DFT results

DFT (r2SCAN) gives SrPd2As2 (P4/nmm) a net magnetization of 0.00 Bohr magnetons per atom.